Calculated properties

PBE0-D3(BJ)//ωB97X-D3(BJ) gives gaseous BOF (name: fluorooxoboron) (remark: not checked against measurements) a vertical ionization energy of 13.36 eV and an AIE of 12.89 eV.